DFT (PBEsol) run on TaNb3As4Se4 (C2) (remark: doubtful: the cell and its end members may not have kept one structure) finished: energy of mixing from TaAsSe and NbAsSe in the Immm structure = -1.286 meV/atom